At the r²SCAN level, LiSb(BO$_{3}$)$_{2}$ (space group #148) shows a volumetric mass density of 4.27 g cm⁻³, an energy relative to the most stable decomposition products of 1 meV/atom and a cohesive energy of 5.57 eV/atom.
According to r²SCAN, rubidium lithium beryllium oxide (RbLi3BeO3) (space group No. 4) has a volumetric mass density of 3.14 g cm⁻³, an energy relative to the most stable decomposition products of 18 meV/atom and a cohesive energy of 4.32 eV/atom.
At the r2SCAN+rVV10 level, Th$_{3}$Ni$_{3}$Sb$_{4}$ (space group #220) shows a volumetric mass density of 10.28 g cm⁻³, an energy relative to the most stable decomposition products of -190 meV/atom and a cohesive energy of 5.51 eV/atom.
According to r²SCAN, Mn2VSe3 (space group P63/mcm) has a volumetric mass density of 5.68 g cm⁻³, an energy relative to the most stable decomposition products of 18 meV/atom and a cohesive energy of 4.08 eV/atom.
At the r2SCAN+rVV10 level, lanthanum diselenide (space group #14) shows a volumetric mass density of 6.33 g cm⁻³, an energy relative to the most stable decomposition products of -11 meV/atom and a cohesive energy of 5.25 eV/atom.
According to r²SCAN, RbFe(CO3)2 (space group R-3) has a volumetric mass density of 3.33 g cm⁻³ and a cohesive energy of 5.43 eV/atom.
At the r2SCAN+D4 level, TaSbO3 (space group P1) (no spin) shows a volumetric mass density of 7.61 g cm⁻³.
At the r2SCAN+rVV10 level, Ta$_{2}$BCl$_{2}$ (space group #164) shows a volumetric mass density of 8.60 g cm⁻³, an energy relative to the most stable decomposition products of 53 meV/atom, a cohesive energy of 6.32 eV/atom and a DOS at the Fermi level of 0.17 per eV per atom.
According to r2SCAN+rVV10, Ni$_{5}$Zr$_{3}$Te$_{6}$ (space group #1) has a volumetric mass density of 7.07 g cm⁻³, an energy relative to the most stable decomposition products of 7 meV/atom and a cohesive energy of 4.80 eV/atom.
According to r2SCAN+U, bismuth manganese trioxide (space group #9) has a volumetric mass density of 8.34 g cm⁻³, an energy relative to the most stable decomposition products of 28 meV/atom and a DOS at the Fermi level of 0.08 per eV per atom. Experiment gives BiMnO3 (perovskite) a density of 8.43 g/cm³ (from unit-cell volume).
At the r²SCAN level, K$_{3}$Au$_{3}$BiSb (space group #160) shows a volumetric mass density of 6.96 g cm⁻³, an energy relative to the most stable decomposition products of 0 meV/atom and a cohesive energy of 2.70 eV/atom.
According to rev-vdW-DF2, AuGaCl4 (space group C2/m) has a volumetric mass density of 3.98 g cm⁻³ and an energy relative to the most stable decomposition products of 32 meV/atom.
At the r²SCAN level, Rb$_{2}$AgRhCl$_{6}$ (space group #225) shows a volumetric mass density of 3.89 g cm⁻³, an energy relative to the most stable decomposition products of -19 meV/atom and a cohesive energy of 3.18 eV/atom.
At the r2SCAN+rVV10 level, K$_{2}$TiN$_{2}$ (space group #72) (spin polarization neglected) shows a volumetric mass density of 2.82 g cm⁻³ and a cohesive energy of 4.17 eV/atom.
At the r2SCAN+U+rVV10 level, W2Br3Cl3 (space group P-62m) shows a volumetric mass density of 5.31 g cm⁻³ and an energy relative to the most stable decomposition products of 25 meV/atom.
At the PBE level, BeMnSiO$_{4}$ (space group #82) shows a volumetric mass density of 3.38 g cm⁻³ and a cohesive energy of 5.87 eV/atom.